Calculated properties

formula & space group & case & functional & remark & quadrupole coupling eQVzz/h of ¹¹⁵In [MHz] & net spin on the atom (in its Voronoi cell) [electrons] \\
\hline
bixbyite In2O3 & Ia-3 & N-F pair (N_O–F_i), charge -1, spin 1/2, about C1 symmetry, nucleus: In with 1 N at 2.13 Å and 5 O at 2.18 to 2.23 Å, 2.13 Å from the atom with the most spin & DD-PBE0 on HSE06 geometries & a lower, rearranged state exists & -205 & -0.007 \\
InGaZnO4 & P2/m & vacancy of Zn, Ga and Zn ordered in rows, charge -1, spin 1/2, about Cs symmetry, nucleus: In with 6 O at 2.14 to 2.21 Å, 3.98 Å from the atom with the most spin & DD-PBE0 on HSE06 geometries & this charge is never the stable one & 154 & 0.000 \\